DFT results

| Compound | Symmetry | System | Functional | Remark | Result |
|---|---|---|---|---|---|
| hexagonal NiCo3 | P63/mmc, No. 194 | - | r2SCAN+rVV10 | - | r2SCAN+rVV10 work of adhesion to MgO(001) 1.99 J m-2; wetting ratio W_ad/2γ with MgO(001) (r²SCAN+rVV10) 0.33 |
| LaBi(100) (Fm-3m)/GaS(0001) (P63/mmc) interface | - | - | r2SCAN+rVV10 with HSE06 band edges | this method failed a lab check: a barrier's change between two metals on one substrate | electron Schottky barrier 0.190 eV; hole Schottky barrier 2.09 eV |
| Ta(110) (Im-3m)/RbDyO2(10-14) (R-3m) interface, coincidence cell 3 | - | - | r2SCAN+rVV10 with HSE06 band edges | this method failed a lab check: a barrier's change between two metals on one substrate; 4f levels left out | electron Schottky barrier 0.880 eV; hole Schottky barrier 4.16 eV |
| ML SnS2 contacted by Os(0001) | - | - | r2SCAN+rVV10 with HSE06 band edges | the sheet didn't stay whole; this method failed a lab check: a barrier's change between two contacts, against spectra | electron Schottky barrier 0.722 eV; hole Schottky barrier 1.74 eV |
| MoC(10-10) (P-6m2) on CrN(100) (Fm-3m) | - | - | r2SCAN+rVV10 | - | shortest interfacial contact distance 1.98 Å; interface dipole potential 1.13 eV |
| Cmcm Ca3VN3(010) on P-3m1 Sm2O2S(0001) | - | - | r2SCAN+rVV10 | - | work of separation (WoS) 1.23 J m-2; shortest interfacial contact distance 2.18 Å; interface dipole potential -1.15 eV |
| Pm2YSi2 | P4/mbm | compare: mixture | DFT-LDA | 4f levels left out | V_0 (LDA) 23.60 A^3/atom; LDA formation energy -0.740 eV per atom |
| a-Sr0.6P0.4O1.6 gate dielectric on GaN | - | - | r2SCAN meta-GGA | a learned potential made the glass | ρ (insulator) 3.59 g/cm^3; high-frequency dielectric constant of the insulator 2.54 |
| TaNi3(010) (Pmmn)/HfO2(111) (Fm-3m) interface | - | - | r2SCAN+rVV10 with HSE06 band edges | this method failed a lab check: a barrier's change between two metals on one substrate | electron Schottky barrier 1.31 eV; hole Schottky barrier 4.12 eV |
| ReTi gate on a-HfO2 | - | - | r2SCAN meta-GGA | a learned potential made the glass; this method failed a lab check: effective work function on HfO₂ | effective work function 3.67 eV |
| alpha-quartz-type GaAsO4 | P3121 | (01-12) surface | r2SCAN meta-GGA | - | IP 8.21 eV |
| RbHoS2(10-14) (R-3m) on Ge(110) (Fd-3m) | - | - | r2SCAN+rVV10 | - | work of separation (WoS) 0.617 J m-2; shortest interfacial contact distance 2.43 Å; interface dipole potential -1.80 eV |
| NaRhO2(10-11) (R-3m) grown on CaSO4(001) (Cmcm), coincidence cell 2 | - | - | r2SCAN+rVV10 with HSE06 band edges | - | valence-band edge of NaRhO2 above that of CaSO4 3.30 eV; conduction-band edge of NaRhO2 above that of CaSO4 -1.67 eV |
| MgH2(110) (P42/mnm) grown on Si(100) (Fd-3m) | - | - | r2SCAN+rVV10 with HSE06 band edges | - | valence-band edge of MgH2 above that of Si -2.88 eV; conduction-band edge of MgH2 above that of Si 0.886 eV |
| Au(110) (Fm-3m) on MnO(100) (Fm-3m) | - | - | r2SCAN+rVV10 | - | shortest interfacial contact distance 2.67 Å; interface dipole potential 1.64 eV |
| Pnma Ca2Si(011) on Pm-3m LaAlO3(110) | - | - | r2SCAN+rVV10 | - | work of separation (WoS) 1.08 J m-2; shortest interfacial contact distance 2.34 Å; interface dipole potential -0.237 eV |